crystal	symmetry	case	theory	remark	result
platinum (Pt)	Fm-3m	free-standing (111) slab, 1.36 nm thick,, 6 atomic layers	PBEsol + non-self-consistent spin-orbit coupling	-	density of states at the Fermi level 1.75 states/(eV atom)
gold (Au)	Fm-3m	free-standing (110) slab, 1.75 nm thick,, 12 atomic layers	RPBE on rescaled r2SCAN geometries	-	density of states at the Fermi level 0.325 states/(eV atom)
amorphous-phase Ti54Si36N10	-	melt-quenched	r2SCAN on PBEsol geometries	a learned potential made the glass	density of states at the Fermi level 0.60 states/(eV atom)
IrAl	Pm-3m	free-standing (110) slab, 0.85 nm thick,, 4 atomic layers	PBEsol on rescaled r2SCAN geometries	-	density of states at the Fermi level 0.406 states/(eV atom)
CuAl	C2/m	atomic site-swapping disorder, long-range order parameter 0.50, where 1 is ordered and 0 random	PBEsol	not fully relaxed	density of states at the Fermi level 0.26 states/(eV atom); energy above the perfect crystal 0.127 eV/atom
PtAl	P2_13	freestanding NW (wire axis ∥ [111], D = 1.09 nm), 54 atoms per repeat, as Al27Pt27	RPBE on rescaled r2SCAN geometries	partly reconstructed from the ideal cut	density of states at the Fermi level 0.476 states/(eV atom)
cobalt disilicide (CoSi2)	Fm-3m	free-standing (100) slab, 1.24 nm thick,, 9 atomic layers, both faces Si-terminated, with 7.1 Cl atoms/nm² adsorbed in an ordered layer on the top face	r2SCAN	-	density of states at the Fermi level (per atom of the conductor) 0.383 states/(eV atom)
ruthenium aluminide (RuAl)	Pm-3m	free-standing (100) slab, 1.04 nm thick,, 7 atomic layers, both faces Al-terminated, with 5.6 N atoms/nm² adsorbed in an ordered layer on the top face	r2SCAN	-	density of states at the Fermi level (per atom of the conductor) 0.248 states/(eV atom)
titanium nitride (TiN)	Fm-3m	free-standing (100) slab, 0.64 nm thick,, 3 atomic layers, with 5.6 F atoms/nm² adsorbed in an ordered layer on the top face	RPBE on rescaled r2SCAN geometries	-	density of states at the Fermi level (per atom of the conductor) 0.357 states/(eV atom)
nickel disilicide (NiSi2)	Fm-3m	random distribution of interstitial hydrogen, 12.1 per 100 lattice sites	PBEsol	many defects may have changed form on relaxing; not fully relaxed	density of states at the Fermi level 0.27 states/(eV atom)
scandium trialuminide (Al3Sc)	Pm-3m	free-standing (110) slab, 0.72 nm thick,, 5 atomic layers, both faces Al-terminated, with 4.2 N atoms/nm² adsorbed in an ordered layer on the top face	r2SCAN	-	density of states at the Fermi level (per atom of the conductor) 0.584 states/(eV atom)
platinum silicide (PtSi)	Pnma	Pt randomly substituted for Si, 6.0 per 100 lattice sites, or 12% of the Si sites	LDA on PBEsol geometries	the perfect host distorts too; a cell changed shape, which a film might not allow	density of states at the Fermi level 0.29 states/(eV atom)